Computed values

Crystal & Symmetry & Method & Result \\
\hline
MnNiCuGa & F-43m & r2SCAN meta-GGA & site moments (Mn) 3.61 μB; site moments (Ni) 0.25 μB; site moments (Cu) 0.04 μB; site moments (Ga) -0.07 μB \\
Sr$_2$Ce$_2$Ge$_2$O & I4/mmm & r2SCAN meta-GGA & site moments (Ce) 0.89 μB; site moments (Ge) -0.03 μB \\